Computed values

| Compound | Symmetry | Functional | Theoretical VBM–CBM gap [eV] |
|---|---|---|---|
| Y8ZrN11 | P4/mmm | r2SCAN meta-GGA | 0.0 |